DFT results

## orthorhombic HfZr6C2N5 (#44), oxygen replacing carbon (O(C)) (next to 2 Hf and 4 Zr), on 1 of 4 sublattice sites
r2SCAN results
lattice constant a: 3.258 Å
lattice constant b: 4.612 Å
lattice constant c: 22.79 Å
mean distance from the doped site to its 6 nearest neighbours: 2.384 Å
change in volume per atom: -0.372 %

## tetragonal SrPtCuAs2 (#129)
PBEsol results
lowest optical phonon at the zone centre (negative if imaginary): 43.31 cm⁻¹

## ScCoP (Pnma), (010) surface, 3.7 Å film
r2SCAN+rVV10 results
electron affinity: 3.33 eV

## rhombohedral RbNbCl6 (#166), (11-20) slab, 19.2 Å thick layer
r2SCAN+rVV10 results
surface energy: 0.12 J/m2

## Al3GaP2As2 (I4/mmm)
HSE06 results
density of states within about 0.4 eV of the Fermi level: 0.323 states/eV per atom

## tetragonal MnPt7Ge2 (#139), (100) slab, 7.9 Å thick layer
PBEsol results
net moment: 0.40 μB/atom

## triclinic BiSb3Ge2O10 (#1)
PBEsol results
volume: 14.3 Å³/atom

## triclinic Li2Si3GeAs6 (#1)
PET-MAD-S 1.6 (machine-learned potential) results
volume: 21.9 Å³/atom

## orthorhombic WMo2CrC4 (#44)
PBEsol results
volume: 9.7 Å³/atom

## rhombohedral TiCoPtAl (#160), niobium replacing titanium (Nb(Ti)), on 1 of 8 sublattice sites
SOGGA11 results
remark: doubtful
net spin moment of the cell: 0.068 μB
largest spin moment on one atom: 1.237 μB

## Sc3Te2Se2 (P-1), Y substituting for Sc (next to 3 Se and 3 Te), 1 in 12
PBEsol results
substitution energy: -0.29 eV

## Au2AgCuIn (R3m)
PBEsol results
density of states within about 0.2 eV of the Fermi level: 0.296 states/eV per atom

## NbWMo, (110) thin film, approximately 8 Å in thickness, {10-10}-oriented in the parent hexagonal frame, cobalt in place of the outermost tungsten
optB88-vdW results
work function: 3.79 eV

## tetragonal LaRuCoB2 (#119), neutral boron antisite on the ruthenium site (B(Ru)), 25 atoms per supercell
PBEsol results
density of states within about 0.4 eV of the Fermi level: 0.523 states/eV per atom

## tetragonal Zr4PtCu (#97)
EAM (force field) results
volume: 19.6 Å³/atom

## orthorhombic Ba2SiS4 (#40), antimony replacing silicon (Sb(Si)), on 1 of 4 sublattice sites
PBEsol results
net spin moment of the cell: 1 μB
largest spin moment on one atom: 0.213 μB

## tetragonal Rb2TeO4 (#139), nitrogen replacing oxygen (N(O)) (next to 2 Te), on 1 of 20 sublattice sites
r2SCAN results
net spin moment of the cell: 1 μB
largest spin moment on one atom: 0.713 μB

## wurtzstannite Cu2ZnSiSe4, germanium replacing zinc (Ge(Zn)), on 1 of 4 sublattice sites
LDA results
remark: doubtful: it includes the strain energy of another functional's geometry
substitution energy: 1.59 eV

## RuS (P4/nmm)
r2SCAN+rVV10+SOC results
energy of formation: -0.46 eV/atom

## hexagonal Zr2In (#194), neutral hydrogen interstitial defect (H(i)), 36-atom supercell, Zr-rich conditions
r2SCAN results
defect formation energy: -0.40 eV

## Co5Pt6Cu, (010) thin film, film thickness ca. 11 Å, Miller indices {110} in the underlying tetragonal lattice, Fe substitution at the outermost Co positions
HISS results
remark: doubtful: the run may have ended in a false, metastable or unconverged electronic or spin state
work function: 4.76 eV

## Li2O (Pnma), Re substituting for Li (3-fold site), 12.5% Re
mTASK results
remark: doubtful: the moment doesn't fit the electron count, so bands are partly filled on this k-mesh
net spin moment of the cell: 1 μB
largest spin moment on one atom: 1.040 μB

## YAlO3 (Pnma), Ge substituting for O (5-fold site), 1 in 24
r2SCAN+D3(BJ)-ATM results
calculated widest gap near the Fermi level: 2.010 eV
calculated gap between filled and empty levels: 1.560 eV

## Ti8Pb3SiN4 (R-3m)
BEEF-vdW results
remark: doubtful: it includes the strain energy of another functional's geometry
energy of formation: -0.84 eV/atom

## triclinic SrV4O10 (#2), sodium replacing vanadium (Na(V)) (site 2 of 4), on 1 of 8 sublattice sites
SCAN+rVV10 results
remark: doubtful: it includes the strain energy of another functional's geometry
substitution energy: 5.89 eV

## tetragonal Fe3Al5 (#123), (110) slab, 6.2 Å thick layer
r2SCAN results
remark: doubtful
surface energy: 1.74 J/m2

## monoclinic TiTa2W2Mo4 (#12), (100) slab, 6.4 Å thick layer
BEEF-vdW results
work function: 4.50 eV

## tetragonal ZrTi2In5 (#139)
LDA results
remark: doubtful: it includes the strain energy of another functional's geometry
energy of formation: -0.28 eV/atom

## CuBiO3 (P21/c)
PBEsol results
lowest optical phonon at the zone centre (negative if imaginary): 40.10 cm⁻¹

## L21 ScCu2Ga, hafnium replacing scandium (Hf(Sc)), on 1 of 8 sublattice sites
PBEsol results
substitution energy: 0.30 eV

## rhombohedral Ti3TaC2N2 (#166), (11-20) slab, 6.1 Å thick layer
r2SCAN results
work function: 3.73 eV

## tetragonal ordered W0.5Mo2.5Al (#115)
rev-vdW-DF2 results
density of states within about 0.4 eV of the Fermi level: 0.434 states/eV per atom